First-principles data

crystal  space group  case  theory  remark  result
the midpoint of the slip by 1/3[1-100] on (0001) in a random hcp Ru0.917W0.083 alloy  -  without segregation  r2SCAN meta-GGA  not checked against measurements  gamma-surface energy (GSFE) 921 mJ/m²
S/Ir(111) with 3.9 S atoms nm⁻² adsorbed on the originally clean surface  -  reaction 1/2 S2(g) → S(surface), 0.76 nm² surface cell  r²SCAN+rVV10  this method missed its lab check  average ΔE of reaction over the coverage range from zero to the present coverage -3.27 eV; avg. reaction energy, initial coverage 1.3 nm⁻², final coverage as stated -3.23 eV
InGaZnO4  P2/m  sulfur in an interstitial position (S_i), ordered cation arrangement, most stable configuration along its hopping path  GGA-PBEsol  a rival form or path lies close; not checked against measurements  lowest principal elastic dipole moment at charge 0 (positive sign: defect expands the lattice) 16.9 eV; second-largest principal component of the elastic dipole tensor for charge state 0 (positive if the defect expands the lattice) 18.2 eV; maximum eigenvalue of the elastic dipole tensor Pij for q = 0 (positive = expansive) 31.7 eV
Mo  Im-3m  fully relaxed (112)[11-1] shear deformation  r2SCAN meta-GGA  -  effective elastic constant of the slowest sound wave at shear strain γ = 21% 36.4 GPa; effective elastic constant of the slowest sound wave at shear strain γ = 24.5% 41.8 GPa
dissociative electron capture by W(CO)(NO) in the gas phase giving W(CO) + NO⁻  -  -  B2GP-PLYP-D3(BJ)//ωB97X-D3(BJ)  not checked against measurements; spin-contaminated; a ground state's spin is unsure  minimum energy thermochemically required for the reaction at 0 K 3.48 eV
α-cristobalite SiO2(101) slab with single (Q3) silanols at a coverage of 4.9 nm⁻²  -  N atom (in C3H10HfNO2; bonded to 2 C and Hf) of the adsorbed product of the step O-Hf(NEtMe)2(OH)* + H2O → O-Hf(NEtMe)(OH)2* + HNEtMe (earlier: Hf(NEtMe)4 binds at O-H and loses NEtMe as HNEtMe, then H2O replaces the grafted group's NEtMe with OH, releasing HNEtMe), coverage 0.61 × 10¹⁴ cm⁻²  PBEsol ΔSCF on r²SCAN+rVV10 geometries  not checked against measurements; the product may have lower forms  binding-energy offset of the N 1s photoemission line from that of N bonded to one Hf and 2 C in Hf(NMeEt)4 gas 0.65 eV
interstitially dissolved N in the subsurface region of Al3Sc(111) terminated by Al and Sc  -  4 N* per cell, areal density 4.6 nm⁻², weakest-binding one moved to its minimum-energy site in the first 2.15 Å under the surface, other N* staying adsorbed  BEEF-vdW on rescaled rev-vdW-DF2 geometries  the same calculation in rev-vdW-DF2 missed its lab check on pure metals  relative energy vs. surface N 0.15 eV
Si  Fd-3m  under uniaxial tension along [210], all other stress components relaxed  GGA-PBEsol  not checked against measurements  engineering strain at the peak of the tensile stress–strain curve 17.5 %
polar orthorhombic (Pca21) ZrO2 with S on 6.25% of the anion sites  -  no applied stress, Zr32O60S4 model cell, single-domain crystal, axis convention: 1 the longest axis, 3 parallel to P on the fluorite-referenced branch  r2SCAN meta-GGA  not checked against measurements  C11 330 GPa; C22 319 GPa; C33 317 GPa; C23 119 GPa; C13 97 GPa; C12 152 GPa
surface step Al(Me-amd)(C2H5)2(ads) → Al(Me-amd)(C2H5)(ads) + C2H5(ads) on the Al/Ir termination of IrAl(110)  -  Me-amd: N,N'-dimethylacetamidinate  harmonic transition-state theory on r²SCAN+rVV10//rev-vdW-DF2  the same calculation in rev-vdW-DF2 missed its lab check on barriers  log10(kf/s⁻¹) at 200 °C 12.7; log10(kf/s⁻¹) at 300 °C 12.7; log10(kf/s⁻¹) at 400 °C 12.8; log10 of the reverse rate coefficient in s⁻¹ per surface site at 300 °C, for unit coverages of the reacting species 7.1; reactive sticking coefficient at 300 °C (log10) 0.0
a-HfO2/1L-WSe2 heterostructure  -  O dangling bond (backed by two Hf) (charge -1; 1.5 Å into the amorphous HfO2 from the interface; nearest its centre are O at 0.0 Å, Hf at 1.9 Å and Hf at 2.0 Å) in a stack  PBEsol on HSE06+D3(BJ) geometries  atoms' shifts narrowly missed their lab check; one small model of the interface  initial-state contribution to the defect-induced O 1s binding-energy shift ΔEB of an individual atom 4.0 Å from the defect center (algebraically higher of 2 distinct shifts at that distance) -0.21 eV
OH-terminated amorphous HfO2 (6.7 OH nm⁻²)  -  MoCl5 adsorbed on a full inhibitor layer of butylphosphonic acid (bound by BuPO3H2 + OH* → PC4H10O3* + H2O; 3.3 per nm²), A = 1.19 nm², P = 10 Pa  transition-state theory on HSE06-D3(BJ)//r²SCAN+rVV10  not checked against measurements; one patch of a glass that a learned potential made; the adsorbed precursor has a lower state, perhaps behind a barrier; with estimated vibrations  log10 θeq of the intact molecule at 400 °C, neglecting reactions -8.3
amorphous Ga-Zn oxide (Ga:Zn = 1:2)  -  Ga atom (bonded to 4 O; 2.05 Å from the defect) at an O vacancy (charge +2; the missing O was bonded to 2 Ga and 2 Zn; nearest metals Ga at 2.1 Å, Zn at 2.4 Å, Zn at 2.8 Å, Ga at 3.0 Å and Zn at 3.4 Å)  r2SCAN meta-GGA  such values missed their lab check; a learned potential made the glass; includes a lasting rearrangement of the glass  ⁷¹Ga C_Q 15.8 MHz; quadrupolar asymmetry 0.73
gas-phase dissociative electron attachment e⁻ + AsHPh → AsPh + H⁻  -  -  r²SCAN-D4//ωB97X-D3(BJ)  not checked against measurements  minimum energy thermochemically required for the reaction at 0 K 2.22 eV
TiN(111), with a full layer of O in the places of the next N, and H on one O in three, carrying the product of O-H* + MoO2Cl2 → O-MoO2Cl* + HCl  -  H2 adsorbed, 0.93 nm² cell  r²SCAN+rVV10  includes a surface proton's move  shortest distance from the molecule's H to the surface's Mo 2.41 Å; total Bader charge of the adsorbed molecule 0.03 e
cubic rocksalt (B1) GaN with zinc and niobium substituting 8.33% and 4.17% of the cations, respectively  -  unstressed, disorder represented by a single Ga42Zn4Nb2N48 quasirandom cell  r²SCAN+rVV10  -  average effective coordination number of N 5.9; mean bond length around N 2.111 Å
(CH3)2NNH2* dissociation to CH3N(CH2)NH2* + H* at the (110) surface of tungsten  -  -  harmonic transition-state theory on optB88-vdW//rev-vdW-DF2  the same calculation in rev-vdW-DF2 missed its lab check on barriers  log10(kf/s⁻¹) at 200 °C 7.8; log10(kf/s⁻¹) at 300 °C 8.6; log10(kf/s⁻¹) at 400 °C 9.2; log10 of the reverse rate coefficient in s⁻¹ per surface site at 300 °C, for unit coverages of the reacting species 1.3; reactive sticking coefficient at 300 °C (log10) 0.0
formation of singlet trigonal bipyramidal [In(OH)3(H2O)2] from singlet octahedral [In(OH)3(H2O)3] in aqueous solution  -  balanced with H2O(l)  LC-ωPBE-D3(BJ)/SMD//B3LYP-D4 with no outer waters  not checked against measurements  ΔG° at 25 °C -9.5 kJ mol⁻¹
Ni2Al3  P-3m1  ruthenium in an interstitial position (Ru_i)  RPBE  not checked against measurements  ΔEf relative to the most stable Ru site (Ni-rich limit set by E_f = 0 for a native defect) 0.00 eV; ΔEf relative to the most stable Ru site (Al-rich limit set by E_f = 0 for a native defect) 0.24 eV; formation energy above that of the most favorable Ru site, for chemical potentials at the middle of their allowed range 0.00 eV
[Pd(NH3)2(OH)(H2O)]+ (solvent: water)  -  four-coordinate square planar, total spin 0  ωB97M-V/SMD//B3LYP-D4 with no outer waters  -  ε_HOMO -9.583 eV; energy of the lowest unoccupied molecular orbital (which may be diffuse) 0.432 eV; implicit-solvent free energy of solvation -333.2 kJ mol⁻¹; dipole moment in the center-of-mass frame 10.13 D
pair of neutral Sr and Ta atoms in vacuum  -  μ < 0 if Ta is δ−, lowest-energy electronic solution found  scalar-relativistic r²SCAN  -  dipole at 0.8 Å internuclear separation -1.54 D; dipole at 0.9 Å internuclear separation -0.66 D; dipole at 1 Å internuclear separation -0.81 D; dipole at 1.1 Å internuclear separation -0.55 D; dipole at 1.2 Å internuclear separation -0.40 D; dipole at 1.3 Å internuclear separation -0.49 D
Al2O3  R-3c  corundum-type, under pure shear stress along [-1100] on (0001)  r2SCAN meta-GGA  -  relative change in shear-plane spacing at 1.4% shear strain 0.0 %; relative change in shear-plane spacing at 3.5% shear strain 0.1 %; relative change in shear-plane spacing at 7% shear strain 0.3 %; relative change in shear-plane spacing at 10.5% shear strain 0.7 %; relative change in shear-plane spacing at 14% shear strain 1.3 %; relative change in shear-plane spacing at 17.5% shear strain 2.0 %
[MoO2(C4H4O6)(OH)(H2O)]− in water  -  distorted octahedral, singlet, ligand bound by 1 alcohol O and 1 carboxyl O, protonated at alcohol O and carboxyl O; ligand, in any protonation state: L-tartrate  B3LYP-D4/C-PCM with no outer waters  -  bond length from Mo to the ligand's alcohol O 1.955 Å; d(Mo–O_carboxyl) 2.240 Å; Mo–O bond length for the oxo ligand 1.714 Å; length of the Mo–O(H) bond 1.928 Å; Mo–OH2 bond length 2.426 Å
La5RuPb3  P63/mcm  r2SCAN-optimized geometry  HSE06 hybrid DFT  -  ⟨vF⟩ 3.01 ×10⁵ m/s
non-crystalline In-Zn oxide of metal composition In:Zn = 1:1  -  Zn atom (bonded to 4 O; 3.26 Å from the defect) at an O vacancy (charge +2; the missing O was bonded to 1 In and 3 Zn; nearest metals Zn at 1.9 Å, In at 2.1 Å, Zn at 2.2 Å, Zn at 3.1 Å and Zn at 3.2 Å)  r2SCAN meta-GGA  not checked against measurements; a learned potential made the glass; without the cell's charged background, about 0.2 eV higher per unit of positive charge; with the core hole its sign may differ  initial-state zinc 1s core-electron binding energy minus its mean value in the film without defects -0.43 eV; initial-state chemical shift of the Zn 1s XPS binding energy from the same atom's defect-free value 0.08 eV
Ru deposition on an Ru(0001) substrate by thermal ALD with sequential exposures to Ru(CO)5 and then (CH3)2NNH2  -  doses: 10 Pa for 2 s then 100 Pa for 10 s, with 5 s purges  a mean-field microkinetic model on RPBE//rev-vdW-DF2 (worse than guessing on published processes)  this model missed its lab check; the model has no sink for the precursor's carbon, so any that stays limits growth; unlimited, CVD-like growth from an endless supply of gas  net growth per cycle (GPC) of Ru at 400 °C 130000 atoms/nm²
Br/Ag(100) with 9.0 Br atoms nm⁻² adsorbed on the originally clean surface  -  removal of one surface atom as AgBr(g), 1.33 nm² surface cell  rev-vdW-DF2//r²SCAN+rVV10  not checked against measurements; a rebuilt layer, which a real surface needn't reach; an upper bound  E_removal (easiest site found, any ligands from the surface) 2.04 eV
Cl at the Σ7 (111) twist grain boundary in fcc Cu  -  occupying Cu lattice sites, 0.86 solutes per nm²  LAK + Landauer transport  the same calculation in r2SCAN missed its lab check on pure metals' clean boundaries; the solute changed the boundary's structure; may not be converged  excess specific resistance relative to the clean boundary 0.072 fΩ m²; Sharvin-corrected specific resistance 0.177 fΩ m²; electron reflection coefficient R (mean) 16.5 %; areal Landauer conductance 0.9316 ×10¹⁵ S/m²
gaseous Co(MeCp)H  -  name: hydrido(methylcyclopentadienyl)cobalt  ωB97M-V//ωB97X-D3(BJ)  spin-contaminated  ΔE for cation relaxation from the neutral equilibrium structure to a rearranged structure -1.06 eV
clean (110) surface of RuAl  -  N atom (bonded to 2 C and Al, and to Ru of the surface; one of 2 alike) of intact adsorbed Al(NMe2)3, coverage 1.00 × 10¹⁴ cm⁻²  RPBE ΔSCF on r²SCAN+rVV10 geometries  its lab check passed, but had no case like this  N 1s binding energy (referenced to the Fermi level, calibrated to one measured line) 398.60 eV
Σ13 (320)[001] symmetric tilt grain boundary in diamond-cubic Ge  -  -  GGA-PBEsol  not checked against measurements  γGB 0.460 J/m^2
gaseous MgCp  -  name: (cyclopentadienyl)magnesium  binary-encounter-Bethe (BEB) theory on Hartree-Fock orbitals with an ωB97M-V threshold  not checked against measurements  electron-impact total ionization cross section (TICS) at 50 eV 13.9 Å²; electron-impact total ionization cross section (TICS) at 70 eV 14.1 Å²; electron-impact total ionization cross section (TICS) at 100 eV 13.3 Å²; electron-impact total ionization cross section (TICS) at 200 eV 10.1 Å²; electron-impact total ionization cross section (TICS) at 500 eV 5.79 Å²; electron-impact total ionization cross section (TICS) at 1000 eV 3.47 Å²